DFT results

amorphous InGaZnO4, O atom (neighbours Ga at 1.91 Å (which has 3 O), Zn at 2.02 Å (4 O), Zn at 2.07 Å (4 O), Zn at 2.08 Å (4 O); 2.74 Å from the defect) at an O vacancy (charge 0; the missing O was bonded to 2 Ga and 1 Zn; nearest metals Ga at 1.4 Å, Ga at 1.5 Å, Zn at 2.8 Å, In at 2.9 Å and In at 3.4 Å); LAK with a full core hole on r2SCAN geometries (remark: such values missed their lab check; a learned potential made the glass; includes a lasting rearrangement of the glass); defect-induced shift of the same atom's O K-edge onset: -0.21 eV; shift in the center of gravity of the O K-edge absorption relative to the same atom without the defect: -0.04 eV